Crystal, Theory, "Shortest Cu-Al distance (adsorbate Cu, surface Al) [Å]", Nearest-neighbor distance from adsorbate Cu to surface Cu [Å], "Shortest C-Al distance (adsorbate C, surface Al) [Å]", "Shortest O-Al distance (adsorbate O, surface Al) [Å]", "Shortest O-Cu distance (adsorbate O, surface Cu) [Å]", Internal C-C bond length of the adsorbate [Å]
Cu(CH3N(CH3)CH2C(CH3)O) adsorbed on Al/Cu-terminated θ-CuAl2(101), rev-vdW-DF2, 2.42, 2.56, 2.06, 1.85, 2.19, 1.53